Computed values

Compound	Space group	System	Theory	Remark	Result
Pd2VSe6	C2/m	-	r2SCAN + spin-orbit coupling	-	orbital moments (spins along [1 0 −0.41], Pd) 0.004 μB; orbital moments (spins along [1 0 −0.41], V) -0.042 μB; orbital moments (spins along [0.27 0 1], Pd) 0.000 μB; orbital moments (spins along [0.27 0 1], V) -0.035 μB
ordered Hf0.5Ti0.5O2	I41/a	substitutional Nb on the Hf site (NbHf), Δμ at the growth limit of lowest defect ΔHf	r2SCAN with HSE06 band edges	further charges may be stable	formation energy with Fermi level at valence band top (charge +1) -2.98 eV; formation energy with Fermi level at valence band top (charge 0) 0.64 eV